Computed values

Task: estimate the r2SCAN result for Ba(ClO4)Cl (Pmn2_1).
Answer: calculated band gap 6.01 eV